Compound, Space group, System, Theory, Result
Co5Pt2, C2/m, -, DFT (r2SCAN), formation energy -0.09 eV per atom
PdAu14In, Amm2, "neutral Au vacancy (site 1 of 7), 32-atom cell", DFT (r2SCAN), mean outward shift of the defect site's first shell of neighbours -0.054 Å; largest shift of a host atom 0.077 Å